crystal & space group & case & method & remark & result \\
\hline
rhombohedral Mn1 Mo3 Se8 & R-3m & on the lattice of Cr3MnSe8 & rev-vdW-DF2 & - & average DOS within approximately ±0.4 eV of the Fermi level 0.634 states/eV per atom; spin polarisation near the Fermi level 9.16 %; maximum local spin moment 2.732 μ_B \\
tetragonal Ta4 V1 W1 & P4mm & - & PBEsol & - & average DOS within approximately ±0.4 eV of the Fermi level 1.216 states/eV per atom \\
ZrSi5CGe5 & P3m1 & - & vdW-DF3-opt1 & - & average DOS within approximately ±0.4 eV of the Fermi level 0.459 states/eV per atom \\
orthorhombic C1 Cr1 Hf1 N1 & Imma & - & r²SCAN+rVV10 & - & average DOS within approximately ±0.4 eV of the Fermi level 0.188 states/eV per atom; spin polarisation near the Fermi level 42.12 %; maximum local spin moment 2.509 μ_B \\
monoclinic Co1 Pt1 Se4 & P2/m & - & SOGGA11 & - & average DOS within approximately ±0.4 eV of the Fermi level 0.425 states/eV per atom \\
monoclinic Hf1 Se2 Sn1 Te2 & Pm & - & rev-vdW-DF2 & - & average DOS within approximately ±0.4 eV of the Fermi level 0.365 states/eV per atom \\
monoclinic Al2 Fe8 Si1 & C2/m & no spin & r2SCAN & - & average DOS within approximately ±0.4 eV of the Fermi level 1.363 states/eV per atom \\
orthorhombic In2 S4 Sc1 & Imma & - & PBEsol & - & average DOS within approximately ±0.4 eV of the Fermi level 0.395 states/eV per atom \\
trigonal Au1 Bi3 Co1 Cu1 & P-3m1 & at 6 GPa & PBEsol & - & average DOS within approximately ±0.4 eV of the Fermi level 0.589 states/eV per atom \\
orthorhombic Al4 Co4 Ta1 Ti3 & Pmm2 & -0.5% biaxial strain in the (001) plane & r2SCAN & - & average DOS within approximately ±0.4 eV of the Fermi level 0.909 states/eV per atom; strain energy per atom 0.432 meV/atom; direction-averaged in-plane stress σ_ip (positive for tension) -1.100 GPa \\
tetragonal Co2 Nb2 Ti1 W1 & I4mm & +3% biaxial strain in the (001) plane & WC & - & average DOS within approximately ±0.4 eV of the Fermi level 1.171 states/eV per atom \\
Ta2TiSiC4 & P3m1 & P3m1 order with 40% unlike pairs & HSEsol & - & average DOS within approximately ±0.4 eV of the Fermi level 0.310 states/eV per atom \\
triclinic C10H12Cl2AgN4O2 & P-1 & at 1.5 GPa & LDA & doubtful: the average over energy may be far from the value at the Fermi level itself, and can even change the other way & average DOS within approximately ±0.4 eV of the Fermi level 0.087 states/eV per atom \\
tetragonal Co1 Cs2 F5 & P4/mmm & - & MS1 & - & average DOS within approximately ±0.4 eV of the Fermi level 0.405 states/eV per atom; maximum local spin moment 3.162 μ_B \\
trigonal C6 Cu3 Fe1 N6 & P-31m & on the lattice of FeAg3C6N6 & r2SCAN & - & average DOS within approximately ±0.4 eV of the Fermi level 0.374 states/eV per atom; spin polarisation near the Fermi level -69.85 %; maximum local spin moment 0.659 μ_B \\
BaV5O8 & P4/m & on the lattice of BaNb5O8 & r2SCAN & - & average DOS within approximately ±0.4 eV of the Fermi level 0.313 states/eV per atom \\